DFT results

PET-MAD-S 1.6 (machine-learned potential) run on AlLiTe₂ (I4/mcm) finished: ΔE_f = -0.7 eV atom⁻¹